When ordered Fe₃Sn₀.₅Si₀.₅ in #166 is calculated with SevenNet-l3i5 (machine-learned potential), the isotropic shear modulus μ (Hill approximation) is 43.36 GPa, the Young's modulus (Voigt–Reuss–Hill average) is 119.2 GPa, the elastic stiffness c11 is 259.7 GPa, the elastic stiffness c12 is 129.4 GPa, the elastic stiffness c13 is 96.88 GPa and the elastic stiffness c33 is 259.6 GPa.
When Ir₇Pd₂ in #189 (at the lattice parameters of Ni₇Pd₂) is calculated with r²SCAN, the elastic stiffness c33 is 1319 GPa, the elastic stiffness c44 is 153.8 GPa, the Poisson's ratio ν_H in the Hill approximation is 0.375, the longitudinal acoustic velocity (polycrystalline average) is 6.714 km s⁻¹, the polycrystalline shear wave velocity is 3.007 km s⁻¹ and the Debye characteristic temperature from elastic data is 443.0 K.
When BeMg₃S₂Se₂ in #160 is calculated with PET-MAD-S 1.6+D3(BJ) (machine-learned potential) (remark: without LO-TO splitting), the top zone-centre optical mode is 602 1/cm.
We ran r²SCAN on Ag2CuAlTe4 in I-4 and found that its mass per unit volume is 5.808 g/cm^3, its average nearest-neighbor distance is 2.610 Å, its unit-cell parameter a is 6.205 Å, its cell length c is 12.13 Å and its avg. NN distance at the Te site (4 neighbors) is 2.669 Å.
When La₄Pd₃Rh in #2 (biaxially strained by +2% in the (001) plane) is calculated with PBEsol, the density of states within about 0.4 eV of the Fermi energy is 0.694 states/eV per atom, the strain energy is 4.938 meV per atom and the half-trace of the in-plane stress tensor (compression negative) is 1.627 GPa.
When TiNiZn₅ in #123 (biaxially strained by +1.6% in the (001) plane) is calculated with r²SCAN, the lattice strain Δd/d_0 of the (001) planes is -2.357 %.
When Cr4CoNiB4 in Pmmm (+1% biaxial strain in the (100) plane) is calculated with PBEsol, the density of states within about 0.2 eV of the Fermi energy is 0.673 states/eV per atom, the strain energy is 2.468 meV per atom and the half-trace of the in-plane stress tensor (compression negative) is 4.527 GPa.
We ran MS2 on AuAlSiSe4 in I-4 and found that its formation energy is -0.5 eV atom⁻¹.
When ordered EuZnGe₀.₅Sn₀.₅ in #187 is calculated with LDA+U, the density of states within about 0.2 eV of the Fermi energy is 0.227 states/eV per atom, the spin polarization ratio near the Fermi energy is 41.87 % and the highest spin magnetic moment among all atomic sites is 6.733 Bohr magnetons.
When ilmenite-type MgGeO₃ in #148 (uniaxial [0001] strain of +1%, laterally clamped) is calculated with HSE06+BSE, the n at 589 nm including e–h interaction is 1.926. When unstrained MgGeO3 (phase not stated) is measured, the refractive index is 1.755 (at 589 nm, middle principal value).
We ran LDA on Hf2Cu2GeSiSb2 in P-4m2 and found that its formation energy is -0.4 eV atom⁻¹.
We ran r²SCAN on Pd7Al3 in C2/m and found that its min. Al–1NN distance is 2.532 Å and its distance from Al to its farthest first-shell neighbor is 3.079 Å.
When Y3CoZn2 in P4/mmm is calculated with PBEsol+SOC (remark: doubtful), the density of states within about 0.2 eV of the Fermi energy is 0.798 states/eV per atom.
When Ba₃Au₂Zn₂P₄ in #164 (pressure: 8 GPa) is calculated with r²SCAN, the mean atomic volume is 22 Å³/atom.
We ran r²SCAN+SOC on Ta₂Cd in #139 and found that its mean atomic volume is 19 Å³/atom.
When MoW₆ in #12 (pressure: 3 GPa) is calculated with WC, the calculated band gap is 0.0 eV.